Computed values

[r2SCAN] AlGa4NP4 (R3m): hole mass (harmonic mean over directions) = 0.269 m_e
[r2SCAN+D3(BJ)] ordered Ge0.25Si0.75O2 (C2/m): hole mass (harmonic mean over directions) = 1.305 m_e
[PBE+D3(BJ)] matlockite-type BaFI (P4/nmm) (remark: doubtful): hole mass (harmonic mean over directions) = 0.919 m_e
[rVV10] PbScSbBr2 (P-6m2) (remark: doubtful): hole mass (harmonic mean over directions) = 1.302 m_e
[r2SCAN] AuSbS2 (C2/c): hole mass (harmonic mean over directions) = 1.311 m_e
[PBE] tetragonal ReCsO4 (I4_1/amd) (remark: doubtful): hole mass (harmonic mean over directions) = 4.247 m_e
[PBE] ZrSi3O8 (C2/m): hole mass (harmonic mean over directions) = 1.616 m_e
[LDA+U] TiPbLi2O4 (I-4m2): hole mass (harmonic mean over directions) = 0.666 m_e